crystal	space group	system	method	remark	result
palladosilicide (palladium silicide)	-	(10-10) face, 5.7 Å film	PBE	-	average nearest-neighbor distance 2.407 Å; extent of the slab's atomic coordinates along the surface normal 4.208 Å; minimum atomic pair distance r_min 2.391 Å
brannerite-type CdV2O6	C2/m	(010) surface, 5.3 Å film	PBEsol	-	average nearest-neighbor distance 1.748 Å; extent of the slab's atomic coordinates along the surface normal 5.141 Å; minimum atomic pair distance r_min 1.627 Å
Hf₂TiCN₂ (010) surface	Imm2	9.0 Å film	PBE	-	average nearest-neighbor distance 2.153 Å; extent of the slab's atomic coordinates along the surface normal 6.835 Å; minimum atomic pair distance r_min 2.035 Å
Sn₂SeTe (11-20) surface	R-3m	6.6 Å film	PBE	-	average nearest-neighbor distance 2.976 Å; extent of the slab's atomic coordinates along the surface normal 4.394 Å; minimum atomic pair distance r_min 2.913 Å
InGaS2	P-3m1	sheet, 3 layers	PBE+D3(BJ)	-	average nearest-neighbor distance 2.446 Å; out-of-plane distance between the outermost atoms 20.81 Å; average interlayer distance d 7.934 Å
TaAsP	C2/m	(100) surface, 8.0 Å film	PBEsol	-	average nearest-neighbor distance 2.502 Å; extent of the slab's atomic coordinates along the surface normal 6.995 Å; minimum atomic pair distance r_min 2.358 Å
orthorhombic dimolybdenum carbide (001) surface	-	7.8 Å film	PBE	-	average nearest-neighbor distance 2.071 Å; extent of the slab's atomic coordinates along the surface normal 6.378 Å; minimum atomic pair distance r_min 2.040 Å
Sn₃S₂Se₄	C2/m	2D sheet, 2 layers	r2SCAN+D3(BJ)	-	average nearest-neighbor distance 2.633 Å; out-of-plane distance between the outermost atoms 9.362 Å; average interlayer distance d 6.182 Å
wurtzite InSb	P63mc	(11-20) surface, 9.4 Å film	r2SCAN	-	average nearest-neighbor distance 2.816 Å; extent of the slab's atomic coordinates along the surface normal 7.476 Å; minimum atomic pair distance r_min 2.800 Å
ZnSnBi₂ (11-20) surface	R3m	9.2 Å film	PBEsol	-	average nearest-neighbor distance 2.770 Å; extent of the slab's atomic coordinates along the surface normal 7.698 Å; minimum atomic pair distance r_min 2.679 Å
cobalt	-	(001)-oriented slab, about 12 Å thick, with Cu for the outermost Co	PBE	-	average nearest-neighbor distance 2.483 Å; out-of-plane distance between the outermost atoms 10.69 Å; nearest-neighbour distance from a substitution site to the rest of the slab 2.538 Å
ZrWTe8	P422	(100) surface, 19.8 Å film	PBE	-	average nearest-neighbor distance 2.873 Å; extent of the slab's atomic coordinates along the surface normal 17.42 Å; minimum atomic pair distance r_min 2.841 Å
Cs₅RbCl₆ (10-10) surface	P-3m1	12.6 Å film	PBEsol	-	average nearest-neighbor distance 3.246 Å; extent of the slab's atomic coordinates along the surface normal 11.94 Å; minimum atomic pair distance r_min 3.088 Å
PdNiSi2	Pmn21	(010) surface, 10.7 Å film	LDA	-	average nearest-neighbor distance 2.311 Å; extent of the slab's atomic coordinates along the surface normal 9.457 Å; minimum atomic pair distance r_min 2.232 Å
B20 PtAl (110) surface	P2₁3	10.4 Å film	PBE	-	average nearest-neighbor distance 2.553 Å; extent of the slab's atomic coordinates along the surface normal 9.605 Å; minimum atomic pair distance r_min 2.520 Å
chromium nitride (11-20) surface	P-6m2	5.3 Å film	PBEsol	doubtful	average nearest-neighbor distance 1.911 Å; extent of the slab's atomic coordinates along the surface normal 3.906 Å; minimum atomic pair distance r_min 1.872 Å